{"compound": "tetragonal Al1 Br1 Ca2 O3", "space_group": "P4/nmm, #129", "method": "HSE06", "theoretical E_gap [eV]": 5.69}
{"compound": "orthorhombic As1 Co1 Rh1", "space_group": "Pnma, #62", "method": "r2SCAN", "E_f [eV atom⁻¹]": -0.25}
{"compound": "monoclinic Mn1 Ni1 O6 Sm2", "space_group": "P21/c, #14", "system": "point defect V_O[0]", "method": "r2SCAN", "remark": "4f moments left out", "total magnetic moment change ΔM upon vacancy formation [Bohr magnetons]": 0.00}
{"compound": "tetragonal Ag1 Cu8", "space_group": "I4/mmm, #139", "system": "(110) slab", "method": "r2SCAN", "remark": "on the Cu side of (110), next to Cu", "r2SCAN activation energy for dissociation of adsorbed H2O [eV]": 0.85, "activation barrier E_a for dissociative adsorption of H2O(g) calculated with the r2SCAN functional [eV]": 0.48, "r2SCAN dissociative adsorption energy of H2O (adjacent fragments) [eV]": -0.48, "r²SCAN transition state energy for dissociative chemisorption of H2O [eV]": 0.485}
{"compound": "triclinic Cu23 O24 V1", "space_group": "P-1, #2", "method": "r2SCAN+U", "net spin moment [μB per atom]": 0.04}
{"compound": "monoclinic Ag3 Cd1 Mg6", "space_group": "P21/m, #11", "method": "r2SCAN", "E_f [eV atom⁻¹]": -0.15}
{"compound": "orthorhombic Au2 Cu1 Sr3", "space_group": "Pnma, #62", "method": "r2SCAN", "E_f [eV atom⁻¹]": -0.57}
{"compound": "monoclinic Na1 Si1", "space_group": "C2/c, #15", "method": "G0W0 with the Wannier-Mott model (from r2SCAN)", "remark": "estimated for the indirect exciton, with the direct one at 2.08 eV, and with the binding by the Wannier-Mott model", "theoretical optical band gap (G0W0-BSE) [eV]": 2.00}
{"compound": "orthorhombic P1 Rh1 Ta1", "space_group": "Pnma, #62", "system": "(112) slab", "method": "r2SCAN", "γ_surf [J/m2]": 1.71}
{"compound": "wurtzite MgS", "space_group": "P63mc, #186", "system": "spin polarisation off", "method": "HSE06+D3", "theoretical lowest direct bandgap [eV]": 4.72, "density [g/cm3]": 2.14, "lab value": "MgS (Fm-3m): density 2.68 g/cm³ (pycnometry)"}
{"compound": "GdAlO3 perovskite", "system": "(100) slab", "method": "r2SCAN", "γ_surf [J/m2]": 1.66}
{"compound": "orthorhombic O6 W1 Y2", "space_group": "P212121, #19", "method": "HSE06", "theoretical lowest direct bandgap [eV]": 4.85}